With r2SCAN+rVV10, we obtain for Rb4Cu3Br10 (space group I4/mmm) a mean atomic volume of 28.3 Å3/atom.